Simulation summary

compound & case & method & remark & result \\
\hline
adsorbed SiH$_2$ on bare Rh(111) & molecular adsorption, coverage 1.01 nm⁻² & r2SCAN+rVV10 in VASP & this method missed its lab check; partly dissociated, with a bond stretched by over 18%; at best metastable, as a reacted form is lower in r2SCAN+rVV10 & adsorption energy (negative if bound) -4.78 eV \\
CHCCHCHCCH/Mo(111) adsorption system & - & rev-vdW-DF2 & this method missed its lab check & adsorption energy (negative if bound) -7.32 eV; formation energy (against CH4(g) and H2(g)) 4.09 eV \\
ZrCl$_4$ adsorbed on an amorphous Al$_2$O$_3$ surface carrying 7.2 F per nm² & molecular adsorption, coverage 0.90 nm⁻² & HSE06-D3//r2SCAN+rVV10 & not checked against measurements; one small patch, and a learned potential made the glass; the surface is metastable, as it has a lower form; a bond of the surface opens & adsorption energy (negative if bound) -1.64 eV \\
InMe3 adsorbed on Si(100)-(2×1), with one NH2 and one H on each dimer, and every NH2 on the same side of the row & molecular adsorption, coverage 0.85 nm⁻² & HSE06-D3//r2SCAN+rVV10 & not checked against measurements & adsorption energy (negative if bound) -1.00 eV \\